First-principles data

At the r2SCAN ΔSCF on r2SCAN+rVV10 geometries level, a C atom (bonded to 3 F and I) of intact adsorbed CF3I on bare Cu(111) slab (at a coverage of 1.14/nm²) (remark: its lab check passed, but had no case like this) shows a C 1s binding energy (referenced to the Fermi level, calibrated to one measured line) of 289.54 eV.
According to hybrid DFT (HSE06), F_O in amorphous In-Zn oxide (In:Zn = 1:5) (at an O site with original Zn–O bond lengths of 1.93, 1.99, 2.04 and 2.07 Å) (remark: a learned potential made the glass; not checked against measurements; one site in one model) has a Fermi level, counted upwards from the conduction band minimum, at which the ion takes two electrons and parts into a neutral O vacancy and a distant ion (charge +1) of 1.44 eV.
According to G0W0@ωB97X-D3(BJ)//ωB97X-D3(BJ), gaseous Mo(CO)5(CNMe) (name: pentacarbonyl(methyl isocyanide)molybdenum) (remark: not checked against measurements) has an ionization energy of occupied level 1, counted from the highest, degenerate levels grouped of 7.5 eV, an ionization energy of occupied level 2, counted from the highest, degenerate levels grouped of 7.7 eV, an ionization energy of occupied level 3, counted from the highest, degenerate levels grouped of 12.9 eV, an ionization energy of occupied level 4, counted from the highest, degenerate levels grouped of 13.0 eV, an ionization energy of occupied level 5, counted from the highest, degenerate levels grouped of 13.5 eV and an ionization energy of occupied level 6, counted from the highest, degenerate levels grouped of 14.5 eV.
According to hybrid DFT (HSE06), the Mg–Ca complex (Mg_Al–Ca_Al) in alpha-Al2O3 (q = -1, S = 1/2, approximately C1 symmetry) has a sum of Al atomic spin populations of -0.01 electrons, a sum of Ca atomic spin populations of 0.02 electrons, a sum of Mg atomic spin populations of 0.00 electrons and a sum of O atomic spin populations of 1.00 electrons.
At the ωB97X-D3(BJ) level, a ligand-exchange intermediate for IrHF5(g) + AlH3(g) → IrH2F4(g) + AlH2F(g) (quartet, whose only reacting bonds are the old Ir-F and the new Al-F) shows a d(Al–F) for the bond formed by the reaction of 1.78 Å and a Mayer bond order (MBO) of the Al–F bond created during the reaction of 0.71.
According to r2SCAN molecular dynamics, the recoil ejection of HfF4 from the surface of fluorinated monoclinic HfO2(001), with 7.6 bridging F per nm², then modified (O replaced by 2 F: 0.9 per nm²) (kick along the outward normal to the group HfF4 as a whole with ligands that it shared with its neighbours, which has 3 Hf-O and 3 F-Hf bonds to the surface and whose Hf lies 1.70 Å below the highest atom, 1.06 nm² cell at 0 K, one trajectory after a recoil of 12.74 eV) (remark: may be off, as the trajectory didn't conserve energy well) has a maximum slab-atom displacement d_max as the HfF4 clears the surface of 0.75 Å.
At the ωB97M-V//ωB97X-D3(BJ) level, the encounter complex for gas-phase conversion of ZrHF3 and BH3 into ZrH2F2 and BH2F by ligand exchange (spin singlet) (remark: not checked against measurements) shows a relative enthalpy ΔH at 298 K (isolated reactants taken as zero) of -197.9 kJ/mol.
At the HSE06 at r2SCAN's lattice level, a substitutional Al impurity at the Y site (Al_Y) in cubic Y2O3 (space group Ia-3, no. 206) (charge +2, C2 symmetry, local vibrational mode: the highest of 2, mainly a stretch of O-Al) (remark: its lab check passed, but had no case like this; may lie within the host's longitudinal optical band) shows a harmonic frequency ω of 647 cm^-1.